First-principles data

## free-standing (110) slab of tetragonal (P42/nmc) HfO2 with 8 cation layers, indexed on a 3.6 × 3.6 × 5.2 Å cell, with 2 × (O replaced by 2 F) on each face per 26 Å² cell
HSE06 on r2SCAN+rVV10 geometries results
remark: not checked against measurements; it may have no barrier to the lower form; only metastable; the k-mesh can miss a band edge
ionisation energy (face with the higher vacuum level): 8.79 eV
ionisation energy (face with the lower vacuum level): 8.75 eV
electron affinity (face with the higher vacuum level): 2.62 eV
electron affinity (face with the lower vacuum level): 2.59 eV
computed band gap (counting any surface states): 6.17 eV

## vacuum-separated Hf0.5Zr0.5O2 (100) slab containing 6 cation layers and constructed from the monoclinic structure (space group P21/c), Hf and Zr in alternate planes, with 1 HF taken up on each face per 27 Å² cell
HSE06 on r2SCAN+rVV10 geometries results
remark: this method missed its lab check; sensitive to the arrangement of H; the k-mesh can miss a band edge
ionisation energy (from the bulk band edge, mean of both faces): 9.08 eV

## free-standing (010) slab of antipolar orthorhombic (Pbca) ZrO2 with 6 cation layers, indexed on a 10.1 × 5.3 × 5.1 Å cell, bare
r2SCAN+rVV10 results
remark: not checked against measurements; the k-mesh can miss a band edge
ionisation energy (mean of both faces): 8.16 eV
electron affinity (mean of both faces): 4.54 eV
computed band gap (counting any surface states): 3.62 eV

## substrate-free film with 6 layers of cations cut parallel to (100) from a theta-phase Al2O3 crystal (C2/m), indexed on a 11.8 × 2.9 × 5.6 Å cell, 2×1 cell, with 2 NH3 taken up on each face per 33 Å² cell
one-shot HSE06 on r2SCAN+rVV10 orbitals and geometries results
remark: not checked against measurements; some molecules are loosely bound and turn easily; sensitive to the arrangement of H; the k-mesh can miss a band edge
ionisation energy (mean of both faces): 5.88 eV
electron affinity (mean of both faces): 0.89 eV
computed band gap (counting any surface states): 4.99 eV

## free-standing (101) slab of tetragonal (P42/nmc) HfO2 with 6 cation layers, indexed on a 3.6 × 3.6 × 5.2 Å cell, bare, doped with 2 Nd for Hf and 1 O vacancy per 45 Å² cell, dopants in the middle layers
one-shot HSE06 on r2SCAN+rVV10 orbitals and geometries results
remark: not checked against measurements; includes the doped film's leaving its phase; the k-mesh can miss a band edge; 4f levels left out
ionisation energy (face with the higher vacuum level): 7.64 eV
ionisation energy (face with the lower vacuum level): 7.18 eV
electron affinity (face with the higher vacuum level): 2.17 eV
electron affinity (face with the lower vacuum level): 1.71 eV
computed band gap (counting any surface states): 5.47 eV

## free-standing slab model of the anatase (I41/amd) TiO2 (001) surface containing 6 cation layers, 2×2 cell, with 2 × (O added as a peroxide) on each face per 57 Å² cell
r2SCAN+rVV10 results
remark: the same calculation in HSE06 missed its lab check; the k-mesh can miss a band edge
ionisation energy (from the bulk band edge, mean of both faces): 7.85 eV

## free-standing (0001) film of 4 cation layers cut from layered hexagonal (P63/mmc) ZnO, indexed on a 3.4 × 3.4 × 4.4 Å cell, bare
HSE06 on r2SCAN+rVV10 geometries results
remark: this method missed its lab check; the k-mesh can miss a band edge
ionisation energy (from the bulk band edge, mean of both faces): 6.39 eV

## (0001) slab in vacuum with 6 cation layers cleaved from bulk wurtzite AlN (space group P6_3mc), 2×2 cell, with 3 × (NH2⁻ added on the positive face and H⁺ added on the negative face) per 33 Å² cell
r2SCAN+rVV10 results
remark: not checked against measurements; sensitive to the arrangement of H; the k-mesh can miss a band edge
ionisation energy (polarization's positive face): 4.90 eV
ionisation energy (polarization's negative face): 3.34 eV
electron affinity (polarization's positive face): 2.34 eV
electron affinity (polarization's negative face): 0.78 eV
computed band gap (counting any surface states): 2.56 eV

## (110)-cut slab of B1-MgO (Fm-3m) with 16 cationic layers and vacuum on both sides, bare
one-shot HSE06 on r2SCAN+rVV10 orbitals and geometries results
remark: this method missed its lab check; the k-mesh can miss a band edge
ionisation energy (from the bulk band edge, mean of both faces): 6.61 eV

## 6-cation-layer rutile (P42/mnm) GeO2(100) slab in vacuum, bare
r2SCAN+rVV10 results
remark: the same calculation in HSE06 missed its lab check; the k-mesh can miss a band edge
ionisation energy (from the bulk band edge, mean of both faces): 8.64 eV